Calculated properties

## C-type Dy<sub>2</sub>O<sub>3</sub>, chromium incorporated on the dysprosium sublattice (Cr<sub>Dy</sub>), site 8a, first coordination shell 6 × O, average site–O distance 2.28 Å
DD-RSH-CAM results
remark: this method missed its lab check on levels
ZPL of the conduction-band-to-defect transition (initial charge state +1): 5.12 eV
lattice relaxation energy for electron capture by the +1 charge state: 1.25 eV
mean phonon energy ħω for electron capture at q = +1: 75 meV
lower limit of the Huang-Rhys parameter for electron capture at q = +1: 16.7
classical barrier for nonradiative electron capture in the +1 charge state: 3.01 eV
emission maximum assuming radiative electron capture by a center of charge +1: 3.87 eV

## wurtzite AlN (space group P63mc), Be on Al's site next to a vacancy of N, in its lowest form at each charge
HSE results
remark: not checked against measurements
hydrostatic strain-induced shift in formation energy for charge state q = 0 at ΔV/V = -1.5%: -105 meV
hydrostatic strain-induced shift in formation energy for charge state q = 0 at ΔV/V = +1.5%: 91 meV
strain-induced shift in formation energy under -2% in-plane biaxial strain on (001), charge state q = 0: -183 meV
strain-induced shift in formation energy under +2% in-plane biaxial strain on (001), charge state q = 0: 89 meV
formation energy at -1% strain under [100] uniaxial stress relative to the unstrained crystal, charge state 0, energetically most favourable orientation: -74 meV
formation energy at +1% strain under [100] uniaxial stress relative to the unstrained crystal, charge state 0, energetically most favourable orientation: -3 meV

## Si(CH<sub>3</sub>)(OH)<sub>2</sub>-OSi(OH)<sub>3</sub> (cluster model of a low-k organosilicate) undergoing aqueous Si-O bond cleavage by HO<sub>2</sub>⁻ that retains its O-O bond, 3 added explicit waters, c(etchant) = 1 mol/L, along the associative path
r2SCAN-D4/SMD//B3LYP-D4 results
remark: this method missed its lab check; the change with temperature is unreliable
decadic logarithm of the Eyring–Polanyi rate per bond in s⁻¹ at 80 °C with etchant at 1 mol dm⁻³: 2.3

## GaN, complex of lithium incorporated on the gallium sublattice and magnesium incorporated on the gallium sublattice (Li<sub>Ga</sub>–Mg<sub>Ga</sub>), charge -1, spin 1, about Cs symmetry, nucleus: Ga with 4 N at 1.95 Å, 5.99 Å from the atom with the most spin
HSE results
⁶⁹Ga quadrupole coupling constant: 0.38 MHz
net unpaired spin inside the atomic Voronoi polyhedron: -0.002 electrons
PAW-sphere s spin population of the atom: -0.001 electrons
p contribution to the site's PAW-sphere spin magnetisation: -0.001 electrons